DFT results

| Formula | Space group | Method | Volume [Å³ per atom] |
|---|---|---|---|
| elpasolite Cs2LiLaCl6 | Fm-3m | BLYP | 34 |